Simulation summary

NpAsSe (P4/nmm), neutral Vac$_{Se}$ defect, 24-atom cell, μ$_i$ = μ$_i$(pure element)
functional: DFT-LDA
remark: doubtful: it includes the strain energy of another functional's geometry
defect formation enthalpy ΔH$_f$: 4.03 eV

TiTa$_4$Mo$_5$ (P4/mmm), (110) surface, slab thickness = 6.8 Å
functional: DFT (PBEsol)
surface energy per unit area: 2.93 J/m^2

LaAu$_2$Ag$_2$ (I4/mmm), (100) surface, slab thickness = 8.0 Å
functional: EV93
E$_{vac}$ − E$_F$: 3.02 eV

BaSi2, (010) film, about 8 Å thick
functional: r2SCAN meta-GGA
VBM depth below vacuum: 3.51 eV

Cs2TlMnCl6 (Fm-3m), neutral Cl vacancy, 40-atom cell
functional: r2SCAN meta-GGA
electronic density of states near the Fermi level (within about 0.4 eV): 0.135 states/eV per atom
spin polarization near the Fermi level: 96.27 %
net spin magnetisation per cell: 17 Bohr magnetons
largest on-site spin moment: 4.243 Bohr magnetons

Ca$_2$Ni$_2$Zn (Immm)
functional: PET-OMat-S (machine-learned potential)
lowest q = 0 optical phonon frequency ν$_{opt}$ (minus sign if imaginary): 116.6 cm-1

NiZn$_6$ (Cmcm), Al$_{Zn}$ defect (next to 2 Ni and 7 Zn), 1 of 24 replaced
functional: DFT-LDA
remark: doubtful: it includes the strain energy of another functional's geometry
substitution energy: -0.43 eV

Bi$_4$TeSe$_5$ (Cm)
functional: SevenNet-0+D3(BJ) (machine-learned potential)
modulus of rigidity (Hill average): 12.03 GPa
Hill-averaged Young's modulus: 32.52 GPa
maximum zone-centre phonon frequency ω$_{max}$ of the modelled cell: 166.2 cm-1
mixing enthalpy with respect to R3m Bi$_2$Te$_3$ and R3m Bi$_2$Se$_3$: -3.619 meV per atom
Poisson's ratio ν$_H$ in the Hill approximation: 0.352

Cr3Si-type V$_3$Ni
functional: HISS
electronic density of states near the Fermi level (within about 0.4 eV): 0.788 states/eV per atom

YZr$_3$N$_4$ (Cmmm)
functional: HISS
electronic density of states near the Fermi level (within about 0.4 eV): 0.227 states/eV per atom

LiBaP (P6$_3$/mmc), (11$\bar{2}$0) surface, slab thickness = 4.5 Å
functional: HSE06 hybrid DFT
calculated minimum direct band gap: 0.698 eV

K$_2$FeGeTe$_4$ (I$\bar{4}$2m), neutral Vac$_{K}$ defect, calculated in a cell of 32 atoms
functional: PBEsol+SOC
remark: doubtful: the moment doesn't fit the electron count, so bands are partly filled on this k-mesh
net spin magnetisation per cell: 16.66 Bohr magnetons
largest on-site spin moment: 3.278 Bohr magnetons
maximum absolute local orbital moment: 0.110 Bohr magnetons

Pt2Ni (I41/amd), (001) surface, 5.7 Å film
functional: MEAM (force field)
surface energy per unit area: 2.15 J/m^2

Ta$_2$WTe$_3$S$_3$ (Cm)
functional: r2SCAN+D3(BJ)
remark: doubtful: the cell and its end members may not have kept one structure
mixing enthalpy with respect to C2/m Ta$_2$WTe$_6$ and C2/m Ta$_2$WS$_6$: 2.849 meV per atom

Ba$_2$SrS$_3$, thin film exposing the (100) face, approx. thickness: 11 Å, orientation: {110} (parent cubic basis), substitution: Ca for outermost Ba
functional: DFT (PBEsol)
average distance from each atom to its closest neighbor: 2.898 Å
thickness between the outermost atoms: 8.645 Å
distance from a substituted site to the nearest host atom in the film: 2.706 Å

Ta$_6$VC$_7$ (R$\bar{3}$m)
functional: DFT (PBEsol)
K$_0$: 338 GPa

CuO (P42/mmc)
functional: rMS-RPBEl
electronic density of states near the Fermi level (within about 0.4 eV): 0.562 states/eV per atom

Na$_2$AcYS$_4$ (P2/m), As$_{S}$ defect (next to 2 Ac, 3 Na and 1 Y), 1 of 16 replaced
functional: DFT (PBEsol)
remark: doubtful: differences from other cells or methods may come from unequal k-meshes, smearings or other settings
largest on-site spin moment: 0.489 Bohr magnetons

Hf4AlP (I422), Ti substituting for Hf, 1 in 16
functional: HSE06 hybrid DFT
electronic density of states near the Fermi level (within about 0.4 eV): 0.318 states/eV per atom

RhPt$_4$ (R$\bar{3}$m), (0001) surface, slab thickness = 11.2 Å
functional: PBEsol+DMFT
calculated VBM–CBM gap: 0.00 eV

Ni$_7$Al$_3$ (C2/m), (010) surface, slab thickness = 5.4 Å
functional: r2SCAN+rVV10
surface energy per unit area: 2.56 J/m^2

RbTlIn$_2$I$_2$Cl$_2$ (P2/m)
functional: r2SCAN meta-GGA
modulus of rigidity (Hill average): 5.57 GPa
Hill-averaged Young's modulus: 15.00 GPa
maximum zone-centre phonon frequency ω$_{max}$ of the modelled cell: 104.2 cm-1
Poisson's ratio ν$_H$ in the Hill approximation: 0.346
longitudinal wave velocity of the polycrystalline aggregate: 2.337 km s⁻¹
shear sound speed (polycrystalline): 1.133 km s⁻¹

SrCu2AsSb (P4/nmm), (100) surface, 8.8 Å film
functional: r2SCAN meta-GGA
surface energy per unit area: 0.70 J/m^2

β-aluminum titanate (Cmcm), Pd$_{Al}$ defect, 25% Pd doping
functional: DFT (PBEsol)
remark: doubtful
calculated widest gap in the density of states around E$_F$: 0.225 eV